According to rev-vdW-DF2, O on Se's site in free-standing monolayer 1T-ZrSe2 (remark: not checked against measurements) has a defect formation energy in the neutral charge state, with chemical potentials set by O2 gas and solid Se of -2.89 eV.